When the reaction [C7H8N]* + Ru(EtCp)2 → EtCp* + [C7H8N]Ru(EtCp) (Ru(EtCp)2 = bis(ethylcyclopentadienyl)ruthenium) at a full inhibitor layer of p-toluidine (bound by toluidine → C7H8N* + ½ H2; 4.0 per nm²) on clean (111) surface of copper (1.48 nm² periodic slab, gas held at 10 Pa) is calculated with transition-state theory on r2SCAN+rVV10 (remark: not checked against measurements; a higher saddle may lie on the way; a surface atom is drawn up, over an unknown barrier; an inhibitor lifts off the surface, over an unknown barrier; from a constrained structure, not a true saddle; the products lie above the transition state; with estimated vibrations), the log10 of the net rate per site in s⁻¹, ignoring competing reactions (150 °C) is -46.7, the log10 of the net rate per site in s⁻¹, ignoring competing reactions (250 °C) is -37.2 and the log10 of the net rate per site in s⁻¹, ignoring competing reactions (350 °C) is -30.8.